compound  symmetry  system  method  remark  result
LaZn5Ga7  C2, no. 5  -  DFT-r2SCAN  -  lattice constant a 10.59 Å; unit cell dimension b 8.971 Å; c 5.618 Å
Hf3Si(111) surface  Pm-3m, no. 221  9.7 Å film  DFT-HSE06  -  work function φ 4.1 eV
TaNb3C2N2(11-20) surface  P-6m2, no. 187  6.0 Å film  r2SCAN+SOC  -  DOS within ~0.2 eV of E_F 0.516 states/eV per atom
MnNiSTe  R3m, no. 160  neutral Mn on the Te site, 28-atom cell, from the pure elements  DFT (LDA)  doubtful: it includes the strain energy of another functional's geometry  formation energy E_f 2.6 eV